First-principles data

1. Hf2FeIr2CuGa2 (No. 115), neutral vacant Ir site (Va_{Ir}) (site 1 of 2), 32-atom cell: r2SCAN+rVV10 D(E) averaged from about 0.4 eV below to about 0.4 eV above EF 0.488 states/eV per atom, spin polarization near EF 8.15 %, net spin magnetization integrated over the cell 2.998 μ_B, maximum local spin moment 1.381 μ_B